AuSbAs [P3m1, trigonal] by DFT-HSE06 (remark: doubtful) -> average v$_{F}$ 10.58 10⁵ m/s